Calculated properties

With HSE06, we obtain for Pt(Mg) in rock salt magnesium monoxide (charge 0, spin 1, about Oh symmetry) a total spin population on the Mg atoms of 0.01 electrons, a total spin population on the O atoms of 0.64 electrons and a total spin population on the Pt atoms of 1.35 electrons.